Simulation summary

compound	space group	theory	remark	result
Al2Pt5Sc	No. 139	r2SCAN	metallic, and in good metals electrons carry most of the heat	B/G ratio 2.37; longitudinal acoustic velocity 4.71 km s⁻¹; transverse sound velocity 2.45 km s⁻¹; Debye sound velocity vD 2.74 km s⁻¹; T_Debye 331 K; glass limit of κ_lat 0.88 W m⁻¹ K⁻¹
CaTe2O5	No. 60	r2SCAN	-	B/G ratio 2.11; longitudinal acoustic velocity 4.04 km s⁻¹; transverse sound velocity 2.18 km s⁻¹; Debye sound velocity vD 2.43 km s⁻¹; T_Debye 279 K; glass limit of κ_lat 0.69 W m⁻¹ K⁻¹
Al2RhMn	No. 123	r2SCAN	-	V/N 13.4 Å³ per atom
ordered KMg0.5Cd0.5Sb	No. 115	r²SCAN+rVV10	-	ab-plane effective electron mass 0.14 m_0; electron effective mass along the c axis 0.55 m_0
IrPbAg2Cl8	No. 10	r²SCAN+rVV10	-	V/N 24.1 Å³ per atom
C12H8Cl6O2	No. 2	r²SCAN+rVV10	-	average partial charge on carbon by Bader partitioning 0.25 e; average partial charge on hydrogen by Bader partitioning 0.07 e; average partial charge on oxygen by Bader partitioning -1.18 e; average partial charge on chlorine by Bader partitioning -0.19 e
V5Si3	I4/mcm	r2SCAN	-	interband imaginary permittivity ε″ at 3 eV 14; interband imaginary permittivity ε″ at 5 eV 7.8
AlFeSrO4	No. 82	r²SCAN+U	-	bulk modulus B 56 GPa